Calculated properties

## magnesium germanium diarsenide (space group I-42d, no. 122)
r²SCAN+rVV10 results
theoretical density: 4.20 g/cm³
atomization energy per atom: 3.35 eV/atom

## Mn5FeGe3 (space group P63/mcm, no. 193)
r2SCAN meta-GGA results
theoretical density: 7.32 g/cm³
signed distance to the hull of all other phases (positive above): 69 meV/atom
atomization energy per atom: 3.71 eV/atom
density of states at the Fermi level: 0.59 per eV per atom

## B2As3S2 (space group P3, no. 143)
r²SCAN+rVV10 results
theoretical density: 3.77 g/cm³
signed distance to the hull of all other phases (positive above): 15 meV/atom
atomization energy per atom: 4.26 eV/atom

## NaLiBiSbSe4 (space group P2/m)
r²SCAN+rVV10 results
theoretical density: 5.71 g/cm³
atomization energy per atom: 3.14 eV/atom